Computed values

formula; case; theory; remark; result
amorphous Si3N4 with 4.3 NH2 and 4.3 NH per nm²; "reaction N-H* + HfCl4 → N-HfCl3* + HCl at a full inhibitor layer of butanoic acid (bound by nPrCOOH + NH2* → C4H7O2* + NH3; 4.3 per nm²), 1.16 nm² cell, gas at 10 Pa"; transition-state theory on r2SCAN+rVV10; "not checked against measurements; from a constrained structure, not a true saddle; its edge-sharing tetrahedra may be unusually reactive; one patch of a glass that a learned potential made; the slab has a lower form; the true top may be higher; with estimated vibrations"; "Arrhenius activation energy referenced to the adsorbed state at 250 °C 1.44 eV; log10 of the forward prefactor in s⁻¹ at 250 °C, with the adsorbed state as the initial state 13.1; base-10 logarithm of the unimolecular rate constant from the adsorbed state in s⁻¹ at 250 °C -0.7; log10 of the reaction probability per surface collision at 250 °C -7.9"
non-crystalline SiO2 with 4.1 surface OH groups per square nanometer; reaction PH3 → PH2* + H* (with the H going to the surface's O, opening one of the surface's Si-O bonds), cell footprint 1.45 nm², gas pressure set to 10 Pa; transition-state theory on HSE06-D3(BJ)//r2SCAN+rVV10; "r2SCAN+rVV10 missed its lab check on sticking probabilities; one patch of a glass that a learned potential made; the slab has a lower form"; "Arrhenius activation energy referenced to the adsorbed state at 250 °C 2.33 eV; base-10 logarithm of the unimolecular rate constant from the adsorbed state in s⁻¹ at 250 °C -10.6; log k_b (base 10, backward reaction, s⁻¹) at 250 °C 1.6; log10(forward TOF / s⁻¹) at 250 °C, without the back reaction -16.5"
non-crystalline HfO2 with 6.7 surface OH groups per square nanometer; reaction O-H* + HfCl4 → O-HfCl3* + HCl, cell footprint 1.19 nm², gas pressure set to 10 Pa; transition-state theory on optB88-vdW//r2SCAN+rVV10; "r2SCAN+rVV10 missed its lab check on sticking probabilities; one patch of a glass that a learned potential made"; "Arrhenius activation energy referenced to the adsorbed state at 250 °C 0.99 eV; base-10 logarithm of the unimolecular rate constant from the adsorbed state in s⁻¹ at 250 °C 2.9; log k_b (base 10, backward reaction, s⁻¹) at 250 °C 10.3; log10 of the reaction probability per surface collision at 250 °C 0.0"
clean W(110) surface; "reaction Mo(NtBu)2(NMe2)2 → Mo(NtBu)2(NMe2)* + NMe2* (Mo(NtBu)2(NMe2)2 = bis(tert-butylimido)bis(dimethylamido)molybdenum) at a full inhibitor layer of acetic acid (bound by AcOH → C2H3O2* + ½ H2; 7.4 per nm²), cell footprint 1.48 nm², gas pressure set to 10 Pa"; transition-state theory on optB88-vdW//r2SCAN+rVV10; "not checked against measurements; from a constrained structure, not a true saddle; the inhibitors move aside, over an unknown barrier; with estimated vibrations"; "Arrhenius activation energy referenced to the adsorbed state at 250 °C 7.41 eV; base-10 logarithm of the unimolecular rate constant from the adsorbed state in s⁻¹ at 250 °C -62.2; log10 of the reaction probability per surface collision at 250 °C -74.3"
clean Co(0001) surface; "reaction Ru(EtCp)2 → C14H17Ru* + H* (by C-H scission; Ru(EtCp)2 = bis(ethylcyclopentadienyl)ruthenium) at a full inhibitor layer of (dimethylamino)trimethylsilane (bound by SiMe3(NMe2) → SiC5H14N* + ½ H2; 2.0 per nm²), cell footprint 1.47 nm², gas pressure set to 10 Pa"; transition-state theory on r2SCAN+rVV10; "not checked against measurements; the inhibitors move aside, over an unknown barrier; with estimated vibrations"; "Arrhenius activation energy referenced to the adsorbed state at 250 °C 1.06 eV; log10 of the forward prefactor in s⁻¹ at 250 °C, with the adsorbed state as the initial state 13.1; base-10 logarithm of the unimolecular rate constant from the adsorbed state in s⁻¹ at 250 °C 2.9; log k_b (base 10, backward reaction, s⁻¹) at 250 °C 5.8; log10 of the reaction probability per surface collision at 250 °C -7.9"
bare Ru(0001); "reaction MoCl5 → MoCl4* + Cl* at a full inhibitor layer of bis(dimethylamino)dimethylsilane (bound by SiMe2(NMe2)2 → SiC6H17N2* + ½ H2; 1.9 per nm²), less one molecule per cell,, 1.57 nm² cell, gas at 10 Pa"; transition-state theory on r2SCAN+rVV10; "not checked against measurements; with estimated vibrations"; "Arrhenius activation energy referenced to the adsorbed state at 400 °C 0.17 eV; log10 of the forward prefactor in s⁻¹ at 400 °C, with the adsorbed state as the initial state 13.2; base-10 logarithm of the unimolecular rate constant from the adsorbed state in s⁻¹ at 400 °C 11.9; log k_b (base 10, backward reaction, s⁻¹) at 400 °C 9.9; log10(forward TOF / s⁻¹) at 400 °C, without the back reaction 4.1"
fully OH-covered 4H-SiC(0001) with one OH on each top Si site; reaction Mo(CO)6 → Mo(CO)5* + CO, cell footprint 0.98 nm², gas pressure set to 10 Pa; transition-state theory on ωB97M-V//r2SCAN+rVV10; "r2SCAN+rVV10 missed its lab check on sticking probabilities; on the hexagonally stacked one of this polytype's two terraces"; "Arrhenius activation energy referenced to the adsorbed state at 250 °C 1.35 eV; base-10 logarithm of the unimolecular rate constant from the adsorbed state in s⁻¹ at 250 °C 0.3; log k_b (base 10, backward reaction, s⁻¹) at 250 °C 6.1; log10 of the reaction probability per surface collision at 250 °C -13.2"
bare Cu(111); "reaction Ru(tmm)(CO)3 → Ru(tmm)(CO)2* + CO* (Ru(tmm)(CO)3 = tricarbonyl(trimethylenemethane)ruthenium) at a full inhibitor layer of hexafluoroacetylacetone (enol) (bound by Hhfac → C5HO2F6* + ½ H2; 2.7 per nm²), 1.48 nm² cell, gas at 10 Pa"; transition-state theory on r2SCAN+rVV10; "not checked against measurements; a higher saddle may lie on the way; from a constrained structure, not a true saddle; the inhibitors move aside, over an unknown barrier; with estimated vibrations"; "Arrhenius activation energy referenced to the adsorbed state at 250 °C 1.90 eV; log10 of the forward prefactor in s⁻¹ at 250 °C, with the adsorbed state as the initial state 13.0; base-10 logarithm of the unimolecular rate constant from the adsorbed state in s⁻¹ at 250 °C -5.3; log10(forward TOF / s⁻¹) at 250 °C, without the back reaction -15.3"
clean Mo(110) surface; "reaction [CH3O3S]* + Mo(CO)6 → [CH3O3S]Mo(CO)5* + CO at a full inhibitor layer of methanesulfonic acid (bound by MeSO3H → CH3SO3* + ½ H2; 5.9 per nm²), less one molecule per cell,, cell footprint 1.54 nm², gas pressure set to 10 Pa"; transition-state theory on r2SCAN+rVV10; "not checked against measurements; the reference layer relaxed to a lower form; with estimated vibrations"; "Arrhenius activation energy referenced to the adsorbed state at 250 °C 1.01 eV; log10 of the forward prefactor in s⁻¹ at 250 °C, with the adsorbed state as the initial state 9.0; base-10 logarithm of the unimolecular rate constant from the adsorbed state in s⁻¹ at 250 °C -0.8; log k_b (base 10, backward reaction, s⁻¹) at 250 °C 8.5; log10 of the reaction probability per surface collision at 250 °C -13.8"
amorphous Al2O3 with 7.2 OH per nm²; reaction O-H* + PH3 → O-PH2* + H2, 1.11 nm² cell, gas at 10 Pa; transition-state theory on optB88-vdW//r2SCAN+rVV10; "r2SCAN+rVV10 missed its lab check on sticking probabilities; includes a surface proton's move; one patch of a glass that a learned potential made; other bonds change too; the slab has a lower form"; "Arrhenius activation energy referenced to the adsorbed state at 250 °C 2.25 eV; base-10 logarithm of the unimolecular rate constant from the adsorbed state in s⁻¹ at 250 °C -10.7"
bare TiN(100) slab; "reaction Ru(tmm)(CO)3 → Ru(tmm)(CO)2* + CO* (Ru(tmm)(CO)3 = tricarbonyl(trimethylenemethane)ruthenium) at a full inhibitor layer of hexafluoroacetylacetone (enol) (bound by Hhfac → C5HO2F6* + ½ H2; 2.8 per nm²), less one molecule per cell,, cell footprint 1.78 nm², gas pressure set to 10 Pa"; transition-state theory on r2SCAN+rVV10; "not checked against measurements; its electronic state is in doubt; the inhibitors move aside, over an unknown barrier; with estimated vibrations"; "Arrhenius activation energy referenced to the adsorbed state at 250 °C 1.32 eV; log10 of the forward prefactor in s⁻¹ at 250 °C, with the adsorbed state as the initial state 11.3; base-10 logarithm of the unimolecular rate constant from the adsorbed state in s⁻¹ at 250 °C -1.4; log k_b (base 10, backward reaction, s⁻¹) at 250 °C 8.3; log10(forward TOF / s⁻¹) at 250 °C, without the back reaction -7.9"
non-crystalline TiO2 with 4.1 surface OH groups per square nanometer; "reaction O-H* + TiCl4 → O-TiCl3* + HCl at a full inhibitor layer of aniline (bound by aniline + OH* → C6H6N* + H2O; 2.7 per nm²), less one molecule per cell,, cell footprint 1.46 nm², gas pressure set to 10 Pa"; transition-state theory on HSE06-D3(BJ)//r2SCAN+rVV10; "not checked against measurements; one patch of a glass that a learned potential made; with estimated vibrations"; "Arrhenius activation energy referenced to the adsorbed state at 250 °C 1.13 eV; base-10 logarithm of the unimolecular rate constant from the adsorbed state in s⁻¹ at 250 °C 2.2; log k_b (base 10, backward reaction, s⁻¹) at 250 °C 11.1; Arrhenius activation energy for desorption of the gaseous product at 250 °C 0.31 eV; log10 of the desorption rate constant of the gaseous product in s⁻¹ at 250 °C 12.3; log10 of the reaction probability per surface collision at 250 °C 0.0"